Simulation summary

RhTa in Cmcm by RPA@r2SCAN (remark: doubtful: it includes the strain energy of another functional's geometry) => energy relative to the P4/mmm structure 19.22 meV/atom
InNb3 in Cmmm by rev-vdW-DF2 (remark: doubtful: it includes the strain energy of another functional's geometry) => energy relative to the P4/mmm structure 69.17 meV/atom
Au3Ni in P63/mmc by PET-OMat-S (machine-learned potential) => energy relative to the P4/mmm structure 41.84 meV/atom
Mg3BN3 in P63/mmc by PET-OMat-S (machine-learned potential) => energy relative to the P4/mmm structure -53.49 meV/atom
Sr2SSe in R3m by DFT-PBEsol => energy relative to the P4/mmm structure 75.24 meV/atom
Mo2RuNi in Cmmm by DFT (LDA) (remark: doubtful: it includes the strain energy of another functional's geometry) => energy relative to the P4/mmm structure 53.09 meV/atom
InAu2Pd in Fm-3m by PET-OMAD-S (machine-learned potential) => energy relative to the P4/mmm structure 73.98 meV/atom
B2 TiAl in Pm-3m by DFT (LDA) (remark: doubtful: it includes the strain energy of another functional's geometry) => energy relative to the P4/mmm structure 140.5 meV/atom